Q: What does PET-OMat-S (machine-learned potential) give for a (0001)-oriented 4H-germanium surface (13.4 Å film, hydrogen-capped)?
A: The surface energy referenced to the bulk and molecular H$_2$ is 0.220 J/m².

Task: estimate the PET-OMAD-S (machine-learned potential) result for a (001)-oriented monoclinic silicon surface (space group #12) (17.4 Å film, hydrogen-capped).
Answer: surface energy referenced to the bulk and molecular H$_2$ -0.050 J/m²